We ran r2SCAN+rVV10 on rev-vdW-DF2 geometries on an ordered monolayer of the alcohol C12H26O (R-OH → RO* + H*, R = dodecyl, H* on a surface anion) on bare RuO2(110) (3.4 molecules per nm², 2 per cell) (remark: not checked against measurements; r2SCAN+rVV10's magnetism here may be an artefact; without spin, though the layer may be magnetic) and found that its reaction energy per molecule (from the uncoated surface and the gas, negative if favourable) is -2.76 eV.

We ran optB88-vdW on rev-vdW-DF2 geometries on an ordered monolayer of the carboxylic acid C13H23F3O2 (R-COOH → RCOO* + ½ H2, R = 12,12,12-trifluorododecyl) on unmodified iridium (111) (surface density 4.49 molecules per nm², 2 in each cell) (remark: not checked against measurements; a thicker slab probably binds a little more strongly) and found that its reaction energy per molecule (from the uncoated surface and the gas, negative if favourable) is -2.27 eV.

When an ordered monolayer of the carboxylic acid C13H26O2 (R-COOH → RCOO* + ½ H2, R = dodecyl) on uncoated θ-TaN(0001) whose outermost layer is Ta (surface density 3.84 molecules per nm², 2 in each cell) is calculated with r2SCAN+rVV10 on rev-vdW-DF2 geometries (remark: not checked against measurements; the uncoated surface has a lower, rebuilt form; a carboxylate has bent over, and binds through its carbon too), the reaction energy per molecule (from the uncoated surface and the gas, negative if favourable) is -4.44 eV.

We ran r2SCAN+rVV10 on rev-vdW-DF2 geometries on an ordered monolayer of the silanetriol C6H3F5O3Si (O-H* + R-Si(OH)3 → O-Si(OH)2R* + H2O, R = pentafluorophenyl) on 4H-SiC(0001), with one OH on each top Si atom (3.05 molecules per nm², 1 per cell) (remark: not checked against measurements; on the hexagonally stacked one of this polytype's two terraces; the silanes aren't cross-linked) and found that its reaction energy per molecule (from the uncoated surface and the gas, negative if favourable) is -0.79 eV.